DFT results

Calculations on diffusion of the interstitial H along the Σ7 (321)[-111] symmetric tilt grain boundary in diamond-cubic Si (charge +1) with r2SCAN (remark: not checked against measurements; no finite-size charge correction) yield a migration activation energy Ea,m parallel to [-111] of 0.94 eV, a migration activation energy Ea,m parallel to [1-45] of 0.99 eV and a minimum migration barrier over directions, relative to the bulk value of 0.46 eV.
With r2SCAN, we obtain for Ta vacancy (V_Ta) diffusion in trigonal Ta2N (P-31m) (diffusion of a constituent element) (remark: not checked against measurements; activation energies built on it missed their lab check) an in-plane migration barrier, (001) plane of 3.66 eV and an upper bound on the barrier to 3D long-range migration, Em of 4.35 eV.
Calculations on migration of the Mo interstitial in cubic TiN (Fm-3m) with RPBE on r2SCAN geometries (remark: not checked against measurements) yield a migration barrier in all three dimensions of 1.16 eV and a highest saddle-point energy along the Mo diffusion path relative to bulk Mo of 11.08 eV.
With PBEsol, we obtain for V_O-mediated C_O diffusion in A-type La2O3 (path: the lowest for long-range travel within one plane, charge 0) (remark: not checked against measurements) an activation barrier for hopping of 0.91 eV.
With RPBE, we obtain for diffusion of the Sc vacancy along the coincidence interface of Al3Sc(111) with Si-terminated 3C-SiC(111) (matched at 4:13 surface cells, rotated by 13.9°, SiC strained by 4.1% and 4.1%) (remark: the same calculation in r2SCAN missed its lab check; an idealized interface) a migration activation energy Ea,m parallel to [10-1] of 2.16 eV, a migration activation energy Ea,m parallel to [-12-1] of 2.16 eV, a minimum migration barrier over directions, relative to the bulk value of -1.07 eV and a migration barrier in the easiest direction minus the bulk's, plus the segregation energy of -1.46 eV.
Calculations on tantalum–silicon divacancy in tetragonal Ta2Si (I4/mcm) with RPBE (remark: the same calculation in r2SCAN missed its lab check on diffusion in compounds) yield an Em in the basal plane of 1.34 eV, an activation energy for diffusion in the basal plane (formation + migration), stoichiometric crystal at 300 °C of 6.12 eV, a migration energy along the c axis of 0.63 eV and an Ea of diffusion along [001], formation energy included, stoichiometric material at 300 °C of 5.41 eV.
With HSE06, we obtain for V_S-mediated O_S diffusion in zinc-blende ZnS (F-43m) (path: the lowest for long-range travel, charge 0) (remark: not checked against measurements) an activation barrier for hopping of 2.59 eV.
With RPBE, we obtain for diffusion of the pair of substitutional S and a vacancy on Rh sites in bulk CsCl-type RhAl (remark: not checked against measurements) a barrier to migration of 3.08 eV.
Calculations on a Pd_i center in trigonal Pd2Al3 (P-3m1) with r2SCAN (remark: this method missed its lab check on diffusion in compounds) yield an Em in the basal plane of 2.20 eV and an activation energy for diffusion in the basal plane (formation + migration), stoichiometric crystal at 300 °C of 2.79 eV.
With RPBE, we obtain for Au-Al divacancy in AuAl2 (Fm-3m) (remark: the same calculation in r2SCAN missed its lab check on diffusion in compounds; a lower path may exist) an activation barrier for hopping of 0.96 eV and a sum of defect formation energy and migration barrier, stoichiometric crystal at 300 °C of 3.88 eV.
With RPBE, we obtain for a V_Ni center in orthorhombic Ni5Al3 (Cmmm) (with lattice parameters ordered a < b) (remark: the same calculation in r2SCAN missed its lab check on diffusion in compounds) an activation energy for migration along [100] of 1.20 eV, a sum of defect formation energy and migration barrier along a, stoichiometric crystal at 300 °C of 2.14 eV, a migration energy along a, referenced to the lowest-energy metastable state on the migration path of 1.07 eV, a migration energy Em (∥ b) of 1.20 eV, an activation energy for diffusion along b (formation + migration), stoichiometric crystal at 300 °C of 2.14 eV and an activation energy for b-axis migration, measured from the lowest-lying metastable configuration on the path of 1.07 eV.
Calculations on the Al adatom on Al-terminated D023 Al3Zr(110) (most stable bulk-truncated termination) with PBEsol (remark: the same calculation in r2SCAN missed its lab check on pure metals' adatoms) yield a barrier height for migration along the [-110] direction of 0.80 eV, a diffusion activation energy parallel to [-110], including the defect formation energy, for the stoichiometric crystal at 300 °C of 1.09 eV, a migration energy Em for motion across [-110] of 1.13 eV and an Arrhenius activation energy for diffusion (formation + migration) at right angles to [-110], stoichiometric material at 300 °C of 1.43 eV.
With PBEsol, we obtain for V_Ga-mediated Ti_Ga diffusion in cubic GaAs (path: the lowest for long-range travel, charge -2) an activation barrier for hopping of 1.56 eV.
Calculations on migration of the B interstitial in bixbyite In2O3 (path: the lowest for long-range travel, charge +3) with PBEsol (remark: not checked against measurements) yield an activation barrier for hopping of 1.70 eV.
Calculations on Ca vacancy in CaSi (Cmcm) with RPBE (remark: the same calculation in r2SCAN missed its lab check on diffusion in compounds) yield an activation energy for migration along [100] of 1.17 eV, a sum of defect formation energy and migration barrier along a, stoichiometric crystal at 300 °C of 2.40 eV, a migration energy Em (∥ b) of 1.17 eV, an activation energy for diffusion along b (formation + migration), stoichiometric crystal at 300 °C of 2.40 eV, a migration energy along the c axis of 1.11 eV and an Ea of diffusion along [001], formation energy included, stoichiometric material at 300 °C of 2.34 eV.
With HSE06, we obtain for migration of the Pt interstitial in zinc-blende SiC (path: the lowest for long-range travel, charge 0) (remark: not checked against measurements) an activation barrier for hopping of 2.26 eV, a migration volume ΔVm = ∂Em/∂P of 1.1 Å³, a strain derivative of the migration barrier for biaxial strain in the (001) plane (tensile positive), minimum over orientations of -73 meV/%, a maximum ∂Em/∂ε_biax over orientations, (001) plane, tensile strain positive of 6 meV/%, a (∂Em/∂ε)_min over orientations, uniaxial stress along [110], tension positive of -199 meV/% and a largest (most positive) strain coefficient of the migration energy among orientations, under uniaxial tension along [110] of 121 meV/%.
With r2SCAN, we obtain for diffusion of the Ni vacancy along the (111) twin boundary in MnP-type NiSi (remark: not checked against measurements) a migration activation energy Ea,m parallel to [1-10] of 1.76 eV, a migration barrier in the plane, perpendicular to [1-10] of 1.76 eV, a minimum migration barrier over directions, relative to the bulk value of -0.35 eV and a migration barrier in the easiest direction minus the bulk's, plus the segregation energy of -0.67 eV.
Calculations on atomic silicon adsorbed on the Si-terminated (021) surface of ZrSi2 in the C49 structure (unreconstructed surface) with PBEsol (remark: the same calculation in r2SCAN missed its lab check on pure metals' adatoms; another, rearranged cut of this plane is lower; this ideal face wouldn't be stable in equilibrium) yield a barrier height for migration along the [100] direction of 0.14 eV and an energy barrier for migration parallel to [100] from the lowest metastable minimum on the path of 0.14 eV.
Calculations on Rh vacancy (V_Rh) diffusion in face-centered cubic Rh (path: a nearest-neighbour hop) with PBEsol yield an activation barrier for hopping of 2.00 eV.
Calculations on Zn diffusion by exchange with a vacancy in cubic RuAl (Pm-3m) (replacing ruthenium, with a ruthenium-site vacancy as its partner) with r2SCAN (remark: not checked against measurements; an upper bound; activation energies built on it missed their lab check) yield a migration barrier in all three dimensions of 2.40 eV and an E_saddle,max (solute hops) − E_min (solute–vacancy pair) of 1.93 eV.
Calculations on V_Ga-mediated Zr_Ga diffusion in wurtzite GaN (P6_3mc) (path: the lowest for long-range travel, charge -2) with HSE06 (remark: not checked against measurements) yield an activation barrier for hopping of 2.72 eV.
Calculations on Si migration by the vacancy mechanism in Ta (Im-3m) (on Ta's site, paired with a vacancy of Ta) with r2SCAN (remark: not checked against measurements) yield a migration barrier in all three dimensions of 0.94 eV, an E_saddle,max (solute hops) − E_min (solute–vacancy pair) of 0.87 eV and an impurity–vacancy binding energy (positive if attractive) of 0.59 eV.
Calculations on N migration by the interstitial mechanism in hcp Ru (P63/mmc) (path: the lowest for long-range travel along one line) with r2SCAN yield an activation barrier for hopping of 0.99 eV.
With HSE06, we obtain for migration of the Cu interstitial in baddeleyite (ZrO2) (path: the lowest for long-range travel, charge +2) (remark: not checked against measurements) an activation barrier for hopping of 3.14 eV.
With PBEsol, we obtain for a Zr_i center in hexagonal Zr4Al3 (P6/mmm) (remark: the same calculation in r2SCAN missed its lab check on diffusion in compounds; its lowest form is Zr on Al's site plus Al interstitial; a lower path may exist) an Em in the basal plane of 0.27 eV, an activation energy for diffusion in the basal plane (formation + migration), stoichiometric crystal at 300 °C of 4.93 eV, a migration energy in the basal plane, referenced to the lowest-energy metastable state on the migration path of 0.17 eV, a migration energy along the c axis of 0.78 eV, an Ea of diffusion along [001], formation energy included, stoichiometric material at 300 °C of 5.44 eV and an Em (∥ c) from the lowest metastable minimum on the path of 0.68 eV.
Calculations on Pt on Al's site paired with one Al vacancy in Pt2Al3 (P-3m1) with RPBE (remark: the same calculation in r2SCAN missed its lab check on diffusion in compounds; its lowest form is 2 × Al vacancy plus Pt interstitial; a lower path may exist) yield a migration energy along the c axis of 1.24 eV, an Ea of diffusion along [001], formation energy included, stoichiometric material at 300 °C of 4.90 eV and an ETS for migration along [001], with the unreconstructed defect as the energy zero of 1.01 eV.
Calculations on scandium–aluminum divacancy in cubic ScAl (Pm-3m) with r2SCAN (remark: this method missed its lab check on diffusion in compounds; uses lower magnetic states in which it wasn't relaxed) yield an activation barrier for hopping of 1.26 eV, a sum of defect formation energy and migration barrier, stoichiometric crystal at 300 °C of 3.00 eV and a migration energy referenced to the lowest-energy metastable state on the migration path of 0.93 eV.
Calculations on the Ti adatom on Al-terminated L10 TiAl(100) (most stable bulk-truncated termination) with PBEsol (remark: the same calculation in r2SCAN missed its lab check on pure metals' adatoms; uses lower magnetic states in which it wasn't relaxed) yield a barrier height for migration along the [010] direction of 0.34 eV, a diffusion activation energy parallel to [010], including the defect formation energy, for the stoichiometric crystal at 300 °C of 1.11 eV, a migration energy Em for motion across [010] of 0.66 eV and an Arrhenius activation energy for diffusion (formation + migration) at right angles to [010], stoichiometric material at 300 °C of 1.43 eV.
With RPBE, we obtain for migration of the B interstitial in cubic Ag (Fm-3m) (path: the lowest for long-range travel) (remark: a doubtful electronic state) an activation barrier for hopping of 0.80 eV.
With RPBE, we obtain for diffusion of the Sc vacancy along the coincidence interface of Al3Sc(111) with Ti(0001) (1:4 lattice match, 0° rotation, strains of -1.6% and -1.6% in Ti) (remark: the same calculation in r2SCAN missed its lab check; an idealized interface) a migration activation energy Ea,m parallel to [10-1] of 2.08 eV, a migration activation energy Ea,m parallel to [-12-1] of 2.08 eV, a minimum migration barrier over directions, relative to the bulk value of -1.16 eV and a migration barrier in the easiest direction minus the bulk's, plus the segregation energy of -1.14 eV.
With PBEsol on r2SCAN geometries, we obtain for migration of the Li interstitial in orthorhombic TiSi2 (Fddd) (cell setting with a < b < c) (remark: not checked against measurements) an energy barrier for migration parallel to [110] of 0.50 eV, a migration barrier in all three dimensions of 0.67 eV and a highest saddle-point energy along the Li diffusion path relative to bulk Li of 2.97 eV.
With PBEsol, we obtain for diffusion of the Si vacancy along the coincidence interface of B20 CoSi(001) with TiN(001) (4:9 heterointerface supercell, azimuthal angle 0°, misfit strain of -2.4% and -2.4% accommodated in TiN) (remark: the same calculation in r2SCAN missed its lab check; an idealized interface; not relaxed in its magnetic state; the interface was relaxed in a higher electronic state) a migration activation energy Ea,m parallel to [100] of 1.64 eV, a migration activation energy Ea,m parallel to [010] of 1.39 eV, a minimum migration barrier over directions, relative to the bulk value of 0.36 eV and a migration barrier in the easiest direction minus the bulk's, plus the segregation energy of -1.08 eV.